Calculated properties

[HSE06] FLi3Nb4O7 (P63mc, no. 186): average volume per atom = 10.2 Å³/atom